Calculated properties

Sn2Zr6C in Fm-3m by r2SCAN meta-GGA => calculated band gap with SOC 0.00 eV
CuSmSrSe2S in Cmcm by r2SCAN meta-GGA => mean atomic volume 24.0 Å³/atom
Pt9InGa2 in P4/mmm by r2SCAN meta-GGA => DOS(EF) (with SOC) 0.64 per eV per atom
AuY2O4 in I4/mmm by r2SCAN meta-GGA => visible transmittance T_vis at a film thickness of 10 nm 97 %, width of the hyperbolic region 1.74 eV, mean interband ε″ (800–2500 nm) 0.00
Ag2PtSc3 in P4/mmm by r2SCAN meta-GGA => Fermi-level DOS projected onto Sc 3d orbitals (per eV per Sc atom) 0.79, Fermi-level DOS projected onto Pt 5d orbitals (per eV per Pt atom) 0.21, Fermi-level DOS projected onto Ag 4d orbitals (per eV per Ag atom) 0.072
Ca6CuN in C2/m by r²SCAN+rVV10 => mean atoms-in-molecules (AIM) charge on Ca 0.79 e, mean atoms-in-molecules (AIM) charge on Cu -2.62 e, mean atoms-in-molecules (AIM) charge on N -2.15 e
ScCaCsBr6 in P312 by r²SCAN+rVV10 shifted to the HSE06 gap => direct absorption onset at α = 1 μm⁻¹ 4.93 eV, calculated onset energy in excess of the band gap Eg 0.00 eV, direct absorption onset at α = 10 μm⁻¹ 4.97 eV, direct absorption coefficient at 589 nm 0.00 per μm, theoretical maximum power conversion efficiency of a 0.5 μm thick solar cell from direct absorption 0.0 %
AlNi3Ti2 in P4/mmm by r2SCAN meta-GGA => magnitude of the Al quadrupole coupling constant 3.31 MHz, max. NQR freq. (Al) 0.992 MHz